- tetragonal BaO$_{2}$(001) slab, 6.9 Å film: MS2 computed energy gap 2.89 eV
- MgZnAsCl (P3m1): PBE+D3(BJ) (remark: doubtful) c$_{44}$ 8.07 GPa, ν (Hill average) 0.356